We ran r2SCAN+rVV10 on HfGeTi2O8 (space group Pmm2) (biaxially strained by -3% in the (001) plane) and found that its unit-cell parameter a is 3.003 angstrom, its b lattice parameter is 3.572 angstrom, its crystal density is 6.056 g/cc, its avg. NN distance rNN is 1.862 angstrom, its minimum first-shell coordination distance d_min of Ti is 1.810 angstrom and its distance from Ti to its farthest first-shell neighbor is 1.917 angstrom.